DFT results

formula; system; functional; remark; initial-state contribution to the In 1s binding energy shift from the average over In atoms in the defect-free film [eV]; change in the atom's initial-state In 1s binding energy on introducing the defect [eV]
amorphous InGaZnO4 of low density (5.24 g/cm³); "In atom (with a share of the trapped electrons; neighbours O at 2.27, 2.41 and 2.46 Å; nearest metal Ga at 3.30 Å; 2.51 Å from the defect) at interstitial H (charge -1; as a hydroxyl; nearest metals Zn at 2.5 Å, In at 2.5 Å, In at 2.6 Å, Zn at 2.6 Å and In at 3.6 Å)"; DFT-r2SCAN; "not checked against measurements; a learned potential made the glass; metals trap two of the electrons, and in HSE06 such forms are almost never as stable as charge +1; includes a lasting rearrangement of the glass; without the cell's charged background, about 0.2 eV higher per unit of positive charge; with the core hole its sign may differ"; 0.18; 0.17